Formula  Space group  Functional  Result
MgVTeO6  P-31c  r2SCAN  gap slope with pressure -7.3 meV/GPa; theoretical gap slope with log volume 0.87 eV; theoretical least direct gap slope with log volume 1.00 eV; log moment slope with log volume 0.21; hydrostatic bulk modulus 119 GPa
tetragonal CaLa₂Rh₄Sn₃  No. 115  r2SCAN  nearest neighbours (Rh–Sn) 2.61 Å; nearest neighbours (Ca–Rh) 2.78 Å; nearest neighbours (La–Rh) 3.39 Å